Computed values

CNb2Se2 in R-3m, No. 166, starting from the R-3m structure | rVV10 | D(E) averaged from about 0.2 eV below to about 0.2 eV above EF: 0.236 states/eV per atom | polycrystalline shear modulus in the Voigt-Reuss-Hill approximation: 37.21 GPa | Hill Young's modulus EH: 94.46 GPa | energy per atom referenced to the P-3m1 structure: 2.69 meV per atom | polycrystalline Poisson's ratio ν (Hill average): 0.269
CPbSi8 in R3m, No. 160 | r2SCAN (remark: doubtful) | D(E) averaged from about 0.2 eV below to about 0.2 eV above EF: 0.179 states/eV per atom
MnCoBi3 in Cmmm, +3.6% shear strain between [001] and [010] | SOGGA11 | D(E) averaged from about 0.2 eV below to about 0.2 eV above EF: 0.653 states/eV per atom | spin polarization near EF: -12.05 % | maximum atom-resolved spin moment: 3.665 μB
IrNbSi in P-62m, No. 189 | PBEsol | D(E) averaged from about 0.2 eV below to about 0.2 eV above EF: 0.808 states/eV per atom
AuPt in Pm-3m, No. 221 | r2SCAN | D(E) averaged from about 0.2 eV below to about 0.2 eV above EF: 0.759 states/eV per atom | average electron speed at the Fermi level: 4.497 10⁵ m/s
MoPdPt in Cmmm, No. 65 | PBEsol | D(E) averaged from about 0.2 eV below to about 0.2 eV above EF: 0.786 states/eV per atom | polycrystalline shear modulus in the Voigt-Reuss-Hill approximation: 118.2 GPa | Hill Young's modulus EH: 307.8 GPa | polycrystalline Poisson's ratio ν (Hill average): 0.302 | aggregate compressional wave velocity VP: 5.289 km s⁻¹ | speed of sound (shear waves, polycrystal): 2.819 km s⁻¹
In2NSb in R3m, +4.5% shear strain between [0001] and [11-20] | r2SCAN | D(E) averaged from about 0.2 eV below to about 0.2 eV above EF: 0.277 states/eV per atom | average electron speed at the Fermi level: 5.072 10⁵ m/s | energy relative to the unstrained structure: 2.203 meV per atom | shear stress τ: 0.649 GPa
GeSi3Ti3Zr in Pm, No. 6, applied [100]–[010] shear of +3.6% | HSE06 | D(E) averaged from about 0.2 eV below to about 0.2 eV above EF: 0.249 states/eV per atom